Calculated properties

[r2SCAN] a-In-Zn-O (cation ratio In:Zn = 5:1), Zn atom (neighbours O at 1.93, 1.98, 1.98 and 2.11 Å; nearest metal Zn at 3.15 Å; 4.17 Å from the defect) at interstitial H (charge 0; as H on metal; nearest metals Zn at 1.8 Å, In at 2.2 Å, In at 2.8 Å, In at 3.0 Å and Zn at 3.1 Å) (remark: a learned potential made the glass; the structure isn't a minimum in HSE06; the isotropic part lacks core polarization; this form is never the stable one in HSE06): contact hyperfine coupling to the Zn-67 nucleus = -13.9 MHz, principal ⁶⁷Zn hyperfine coupling constant of smallest magnitude = -6.7 MHz, intermediate-magnitude ⁶⁷Zn A-tensor principal component = -17.0 MHz, principal ⁶⁷Zn HFCC (largest in magnitude) = -18.1 MHz
[LAK on r²SCAN geometries] a-In-Zn-O (cation ratio In:Zn = 1:5), Zn atom (neighbours O at 1.87 and 1.98 Å; H at 1.75 Å; nearest metal Zn at 2.47 Å; 1.65 Å from the defect) at an O vacancy holding one H (charge 0; as H on metal; the missing O was bonded to 1 In and 3 Zn; nearest metals Zn at 1.7 Å, Zn at 2.0 Å, Zn at 2.2 Å, In at 2.7 Å and Zn at 3.2 Å) (remark: not checked against measurements; a learned potential made the glass; the isotropic part lacks core polarization): contact hyperfine coupling to the Zn-67 nucleus = 122 MHz, principal ⁶⁷Zn hyperfine coupling constant of smallest magnitude = 109 MHz, intermediate-magnitude ⁶⁷Zn A-tensor principal component = 110 MHz, principal ⁶⁷Zn HFCC (largest in magnitude) = 148 MHz